Calculated properties

crystal & space group & case & theory & remark & result \\
\hline
triclinic CaSn$_{2}$F$_{9}$ & No. 1 & - & r2SCAN & - & computed band gap 4.03 eV \\
NdGaCl4 & I41/amd & - & HSE06 & 4f levels left out & computed band gap 3.85 eV \\
TlGa3O6 & Pna21 & - & HSE06 & - & computed band gap 2.69 eV \\
trigonal Bi$_{2}$HgZr$_{4}$N$_{3}$ & No. 164 & - & r2SCAN & - & magnetic moment 0.00 μB/atom \\
monoclinic Ag$_{7}$In$_{24}$GeBAs$_{16}$Se$_{15}$ & No. 8 & - & HSEsol & - & volume 27.2 Å³/atom \\
trigonal CsZr$_{2}$N$_{3}$ & No. 164 & - & r2SCAN & - & density 6.32 g/cm³; energy above competing phases -3 meV/atom; cohesive energy 5.83 eV/atom \\
triclinic Sn$_{5}$Sb$_{5}$O$_{17}$F$_{3}$ & No. 1 & - & HSE06+D3 & - & volume 13.0 Å³/atom \\
Re4C2N & P63/mmc & no spin & r2SCAN & - & volume 10.7 Å³/atom \\